First-principles data

With LDA, we obtain for MnP-type nickel monosilicide (biaxial ε$_∥$ = -0.8%, (001) plane) an electronic DOS in a window of about ±0.2 eV centered on the Fermi energy of 0.275 states/eV per atom.
With PBEsol, we obtain for tetragonal Sr$_2$FeTaO$_6$ (No. 123) (uniaxial strain ε = +1% along [100]) an electronic DOS in a window of about ±0.2 eV centered on the Fermi energy of 0.276 states/eV per atom, a DOS spin polarization near E$_F$ of -43.85 %, a largest local spin magnetic moment μ$_{spin}$ of 3.114 Bohr magnetons, a total energy per atom referenced to zero strain of 1.153 meV/atom and an axial stress under uniaxial loading (tensile positive) of 3.014 GPa.
With optB88-vdW, we obtain for Cu2NCl (P-4m2) an electronic DOS in a window of about ±0.2 eV centered on the Fermi energy of 0.464 states/eV per atom and an average band velocity magnitude at E$_F$ of 3.523 10⁵ m/s.
With PBE, we obtain for AuCuSn2 (Pmma) (+1.5% uniaxial strain along [010]) an electronic DOS in a window of about ±0.2 eV centered on the Fermi energy of 0.367 states/eV per atom, a total energy per atom referenced to zero strain of 0.808 meV/atom and an axial stress under uniaxial loading (tensile positive) of 0.594 GPa.
Calculations on cubic Li$_3$Hg (No. 221) with r²SCAN+rVV10 yield an electronic DOS in a window of about ±0.2 eV centered on the Fermi energy of 0.342 states/eV per atom and an average band velocity magnitude at E$_F$ of 8.820 10⁵ m/s.
With r²SCAN, we obtain for Pt2Si (P-62m) an electronic DOS in a window of about ±0.2 eV centered on the Fermi energy of 0.186 states/eV per atom.
With revPBE, we obtain for IrPd2NiSi4 (Pm) an electronic DOS in a window of about ±0.2 eV centered on the Fermi energy of 0.229 states/eV per atom.
Calculations on Ta3Nb3Sb2 (Pmm2) with r²SCAN (remark: doubtful) yield an electronic DOS in a window of about ±0.2 eV centered on the Fermi energy of 0.374 states/eV per atom.
With r²SCAN, we obtain for L21 TiNi$_2$In an electronic DOS in a window of about ±0.2 eV centered on the Fermi energy of 0.827 states/eV per atom and an average band velocity magnitude at E$_F$ of 3.061 10⁵ m/s.
With PBEsol, we obtain for trigonal CaCdSnH$_2$ (No. 156) (cell parameters taken from SrCdSnH$_2$) an electronic DOS in a window of about ±0.2 eV centered on the Fermi energy of 0.048 states/eV per atom.
With AM05, we obtain for tetragonal VTaC$_2$ (No. 141) (uniaxial strain ε = +2% along [100]) an electronic DOS in a window of about ±0.2 eV centered on the Fermi energy of 0.502 states/eV per atom.
Calculations on hexagonal CoAg$_2$Cu (No. 187) (biaxial ε$_∥$ = +1%, (0001) plane) with PBE yield an electronic DOS in a window of about ±0.2 eV centered on the Fermi energy of 0.706 states/eV per atom, an average band velocity magnitude at E$_F$ of 4.392 10⁵ m/s, a DOS spin polarization near E$_F$ of -55.27 %, a largest local spin magnetic moment μ$_{spin}$ of 1.819 Bohr magnetons, a total energy per atom referenced to zero strain of 1.777 meV/atom and a direction-averaged in-plane stress σ$_{ip}$ (positive for tension) of 2.206 GPa.